First-principles data

scalar-relativistic PBE0 gives an isolated pair of neutral Be and N atoms (lowest electronic state found, relative to the separate atoms) (remark: not checked against measurements) an interaction energy (0.6 Å apart) of 54.17 eV, an interaction energy (0.7 Å apart) of 35.01 eV, an interaction energy (0.8 Å apart) of 20.79 eV, an interaction energy (0.9 Å apart) of 10.91 eV, an interaction energy (1 Å apart) of 4.942 eV and an interaction energy (1.1 Å apart) of 1.581 eV.